When TiZrN2 [No. 59] is calculated with DFT-PBEsol, the Debye temperature (elastic) is 767.0 K.
We ran HSE06+D3(BJ) on Ti2ZrSe6 [No. 148] (under biaxial strain of +4.5% in the (0001) plane, other dimensions fixed) and found that its calculated min. direct gap is 0.689 eV, its energy relative to the unstrained structure is 40.18 meV per atom and its average in-plane stress (tensile positive) is 6.124 GPa.